Computed values

Formula; System; Functional; Remark; Result
RuAl(110) with 9.0 fluorine atoms per square nanometre on the terrace; etch step *RuF4 + *F → RuF5(g) (the Ru is an adatom, and takes F from the terrace), 1.00 nm² surface cell; rev-vdW-DF2//r2SCAN+rVV10; "not checked against measurements; includes a rearrangement of the surface; its electronic state is in doubt; other bonds change too; r2SCAN+rVV10's magnetism here may be an artefact; the open-shell product is less sure"; ΔE_des of the gaseous product 5.66 eV
SiO2(101) (α-cristobalite, 4.9 single silanols/nm²); "reaction O-AlEt2* + H2 → O-AlHEt* + C2H6 (co-reactant's ligand exchange; following O-H* + AlEt3 → O-AlEt2* + C2H6; the grafted Al is bonded to one O and one OH of the surface), 1.63 nm² supercell"; RPBE//r2SCAN+rVV10; "not checked against measurements; includes a rearrangement after desorption"; volatile by-product desorption energy -0.65 eV
(2×1) dimer reconstruction of silicon (100) bearing one chemisorbed hydrogen atom on each dimer atom; reaction Si-H* + AlH3(NMe3) → Si-AlH2(NMe3)* + H2 (ligand exchange on a hydrogen-ended surface), 1.18 nm² supercell; HSE06-D3(BJ)//r2SCAN+rVV10 with a CCSD(T) cluster correction; "not checked against measurements; includes a rearrangement after desorption"; volatile by-product desorption energy -0.08 eV